Simulation summary

crystal & symmetry & case & theory & remark & formation enthalpy [eV per atom] & lab value \\
\hline
Ga6PN5 & Cm & - & r²SCAN & doubtful: it includes the strain energy of another functional's geometry & -0.5 & - \\
corundum-type diindium trioxide & - & - & PBE+D3(BJ) & doubtful: it includes the strain energy of another functional's geometry & -1.6 & formation enthalpy = -925.92 kJ/mol (α, 298 K) \\
Cs2PbCdBr6 & P4/mmm & - & PET-OMat-S (machine-learned potential) & - & -1.4 & - \\
SnGeSb4Se8 & C2/m & - & LDA & doubtful: it includes the strain energy of another functional's geometry & -0.2 & - \\
CsGeI3 & P4/mbm & - & revPBE+D3(BJ) & - & -1.4 & - \\
Bi2Br3I3 & Cm & - & LDA & doubtful: it includes the strain energy of another functional's geometry & -0.9 & - \\
TiTaVMoSi8 & Pmm2 & - & GGA-PBE & - & -0.3 & - \\
Hf3CoNiSi3 (hafnium cobalt nickel silicide) & Cmc21 & - & LDA & doubtful: it includes the strain energy of another functional's geometry & -0.9 & - \\
CoNiBr4 (cobalt nickel bromide) & P2/m & - & rev-vdW-DF2 & - & -0.5 & - \\
Sn3PbGe4Si4 & P1 & - & vdW-DF-C09 & - & 0.1 & - \\
Al6Sb5P & Cm & - & MACE-MPA-0+D3(BJ) (machine-learned potential) & - & -0.1 & - \\
intermetallic CoPt2Cu & Pmmm & - & GGA-PBEsol & - & -0.1 & - \\
Ni8Al4Bi3Sb (nickel aluminum bismuth antimonide) & Cm & - & r²SCAN & doubtful: it includes the strain energy of another functional's geometry & -0.2 & - \\
cadmium dichloride & R-3m & ultrathin sheet, layer number N = 1 & rev-vdW-DF2 & - & -1.2 & - \\
HfZrTi2O8 & Pmmm & - & vdW-DF-cx & doubtful: it includes the strain energy of another functional's geometry & -3.4 & - \\
1T-SnSSe & - & ultrathin sheet, layer number N = 1 & PET-OMat-S (machine-learned potential) & doubtful: it includes the strain energy of another functional's geometry & -0.3 & - \\